DFT-r2SCAN predicts that Ti2Si in I4/mcm has a volume of 15.5 Å3/atom.
PET-MAD-S 1.6 (machine-learned potential) gives Pd5Ag2CuAuSn3 in Cm an E_form of -0.27 eV atom⁻¹.
DFT-PBEsol gives a Mn_Fe center (next to 4 Fe and 4 Ni) in Fe6Co2PtNi in P4mm (dopant: Mn, 4.17%) a mean density of states in a window of roughly ±0.4 eV centred on EF of 0.914 states/eV per atom, a spin polarization near the Fermi level of -36.76 %, a total magnetization of the cell of 81.46 μB and a largest on-site spin moment of 2.921 μB.
mBEEF predicts that a (11-20)-oriented YTlSeTe surface in P-6m2 (slab thickness = 4.2 Å) has an ionization potential of 5.77 eV.
rigid-ion Morse (force field) gives Sr3CaO4 in Pm-3m a bulk modulus K of 83 GPa.
DFT-HSE06 gives Ti2Pt2Pd in P4/mbm a mean density of states in a window of roughly ±0.4 eV centred on EF of 0.356 states/eV per atom.
MACE-MPA-0 (machine-learned potential) gives a (100)-oriented TiW2Mn surface in P4/nmm (slab thickness = 6.5 Å) an E_surf of 2.67 J m⁻².
r2SCAN+D3(BJ)-ATM predicts that NaCuZrTe3 in Pnma has a computed electronic gap between occupied and empty levels of 0.197 eV.